{"compound": "CoGaSn", "space_group": "F-43m", "method": "rev-vdW-DF2", "density of states within about 0.4 eV of the Fermi level [states/eV per atom]": 0.717}
{"compound": "ZrTi3V2Si6", "space_group": "Pm", "method": "r2SCAN+SOC", "density of states within about 0.4 eV of the Fermi level [states/eV per atom]": 0.610}
{"compound": "IrCoCu2Al6", "space_group": "P3m1", "system": "neutral Cu-on-Co antisite defect (Cu(Co)), 40-atom cell", "method": "MS0", "density of states within about 0.4 eV of the Fermi level [states/eV per atom]": 0.237}
{"compound": "Sc2Ir2O7", "space_group": "Fd-3m", "method": "HSEsol", "density of states within about 0.4 eV of the Fermi level [states/eV per atom]": 0.370}
{"compound": "BaGa3Si", "space_group": "I4mm", "method": "HSE12s", "density of states within about 0.4 eV of the Fermi level [states/eV per atom]": 0.213}
{"compound": "La2PdAs2", "space_group": "P63/mmc", "system": "neutral La interstitial, 30-atom cell", "method": "PBEsol", "density of states within about 0.4 eV of the Fermi level [states/eV per atom]": 0.330}
{"compound": "Au2AgIn2Sn", "space_group": "P-4m2", "system": "Pd substitutional on Sn (Pd(Sn)), 1 in 4", "method": "PBEsol", "density of states within about 0.4 eV of the Fermi level [states/eV per atom]": 0.375}
{"compound": "Al5N2PAs2", "space_group": "Imm2", "method": "optB88-vdW", "density of states within about 0.4 eV of the Fermi level [states/eV per atom]": 0.036}
{"compound": "Ba5Mg4Au4", "space_group": "P-1", "method": "rMS-RPBEl", "density of states within about 0.4 eV of the Fermi level [states/eV per atom]": 0.745}
{"compound": "MgMnIn4S8", "space_group": "R3m", "system": "Cl substituting for S (next to 3 In and 1 Mg), 1 in 16", "method": "PBEsol", "remark": "not the ground state; doubtful: the moment doesn't fit the electron count, so bands are partly filled on this k-mesh", "density of states within about 0.4 eV of the Fermi level [states/eV per atom]": 0.195, "spin polarisation near the Fermi level [%]": -45.36, "net spin moment of the cell [μB]": 9.52, "largest spin moment on one atom [μB]": 4.217}
{"compound": "Au5GaSn4", "space_group": "P1", "method": "HSE06", "density of states within about 0.4 eV of the Fermi level [states/eV per atom]": 0.346}
{"compound": "Pd5Ag3", "space_group": "Cmmm", "method": "HSE06", "density of states within about 0.4 eV of the Fermi level [states/eV per atom]": 0.505, "shear modulus (Hill average) [GPa]": 44.17, "Young's modulus (Hill average) [GPa]": 119.5, "Poisson's ratio (Hill average)": 0.353, "longitudinal speed of sound in a polycrystal [km/s]": 4.168, "transverse speed of sound in a polycrystal [km/s]": 1.987}
{"compound": "Zr2Ti3CrN6", "space_group": "P-1", "method": "PBEsol", "density of states within about 0.4 eV of the Fermi level [states/eV per atom]": 0.410, "spin polarisation near the Fermi level [%]": -1.73, "largest spin moment on one atom [μB]": 1.763}
{"compound": "Ti3AgCu4", "space_group": "Pmm2", "system": "Au substituting for Ag, 1 in 4", "method": "HSE06", "density of states within about 0.4 eV of the Fermi level [states/eV per atom]": 0.542}
{"compound": "cubic perovskite strontium ferrate(IV)", "method": "HSE06", "remark": "doubtful", "density of states within about 0.4 eV of the Fermi level [states/eV per atom]": 0.072, "spin polarisation near the Fermi level [%]": 99.51}
{"compound": "In2GaSb3", "space_group": "C2/m", "method": "r2SCAN+D4+SOC", "density of states within about 0.4 eV of the Fermi level [states/eV per atom]": 0.552}